When silver manganese fluoride (AgMnF₆) in #2 is calculated with DFT-PBE, the energy of formation is -1.9 eV/atom.
We ran r²SCAN+U on CrWI<sub>2</sub>Cl<sub>4</sub> in P-1, no. 2 and found that its density is 4.13 g/cm³.